GaN in P6$_3$mc, #186, substitutional Co on the Ga site at a perfect basal ⟨a⟩ screw dislocation, Burgers vector 1/3⟨11-20⟩, line along ⟨11-20⟩, core structure: shuffle set, in the middle of a six-membered ring, one defect per 12.7 Å of line
functional: r2SCAN
distance from Co to its nearest atom (at the core, charge -1): 2.02 Å
Löwdin charge of Co (at the core, charge -1): 1.25 e
Hirshfeld moment of Co (at the core, charge -1): 2.53 μB
distance of its best site from the core's centre (charge -1): 1.3 Å
excess Voronoi volume of its best site in the clean core (charge -1): 2.1 %

interstitially incorporated Co in amorphous ZrSiO$_4$, in the +3 charge state, mean over the most stable site of each cell
functional: r2SCAN
remark: this method missed its lab check; a learned potential made the glass
distance from Co to its nearest atom: 1.75 Å

an extra Co atom in densified amorphous SiO2, charge 0, mean over cells' lowest sites
functional: r2SCAN
remark: this method missed its lab check; the glass is a bond-switching model
distance from Co to its nearest atom: 1.83 Å

interstitially incorporated Co in amorphous Y$_2$Si$_2$O$_7$, in the -1 charge state, mean over the most stable site of each cell
functional: r2SCAN
remark: this method missed its lab check; a learned potential made the glass
distance from Co to its nearest atom: 2.00 Å